With DFT-PBEsol, we obtain for rhombohedral SnC (space group R3m) (remark: doubtful) a mean clamped-ion dielectric constant of 10.14 and a mean long-wavelength refractive index of 3.185.

Calculations on trigonal HfAg$_2$P$_2$ (space group P$\bar{3}$m1) with DFT-HSE06 yield a G$_{VRH}$ of 53.22 GPa, a polycrystalline Young's modulus (Hill) of 136.8 GPa, an elastic stiffness coefficient c$_{11}$ of 183.8 GPa, an elastic stiffness coefficient c$_{12}$ of 81.56 GPa, an elastic stiffness coefficient c$_{13}$ of 75.56 GPa and an elastic stiffness coefficient c$_{33}$ of 133.9 GPa.